{"compound": "Cs₃IO₅", "space_group": "Cmcm", "method": "hybrid DFT (HSE06)", "calculated energy gap [eV]": 4.07}
{"compound": "ZnBeSi₂O₆", "space_group": "R3̄", "method": "r2SCAN+rVV10", "net magnetization [μB per atom]": 0.00}